Simulation summary

- AlGa2As3 (Imm2, orthorhombic), +3% biaxial strain in the (001) plane: DFT (PBEsol) calculated bandgap energy 0.44 eV
- periclase (MgO), +3% biaxial strain in the (111) plane: GW (G0W0@PBE) calculated bandgap energy 6.41 eV; vs measured: unstrained MgO (Fm-3m): band gap 7.83 eV